| crystal | space group | theory | net magnetic moment [μB per atom] |
|---|---|---|---|
| monoclinic CuGeO3 (copper germanate) | P2/m | r2SCAN+U+rVV10 | 0.00 |